Simulation summary

GaTlK2F6 [R-3, rhombohedral], oxygen substituting for fluorine (O_F), 1-in-18 replacement; r²SCAN; net spin magnetic moment per cell: 1 Bohr magnetons; maximum spin magnetic moment on a single atom: 0.457 Bohr magnetons
Cs3H2F [P-3m1], neutral Cs vacancy (next to 6 H), 24-atom cell; LDA; net spin magnetic moment per cell: 0.995 Bohr magnetons; maximum spin magnetic moment on a single atom: 0.036 Bohr magnetons
CuSrLiF6 [P312, trigonal], bromine substituting for fluorine (Br_F), 1-in-18 replacement; WC; net spin magnetic moment per cell: 6 Bohr magnetons; maximum spin magnetic moment on a single atom: 1.109 Bohr magnetons
chalcopyrite CuBSe2 [I-42d, tetragonal], platinum substituting for copper (Pt_Cu), 1-in-10 replacement; GGA-PBEsol (remark: doubtful: the moment doesn't fit the electron count, so bands are partly filled on this k-mesh); net spin magnetic moment per cell: 0.554 Bohr magnetons; maximum spin magnetic moment on a single atom: 0.179 Bohr magnetons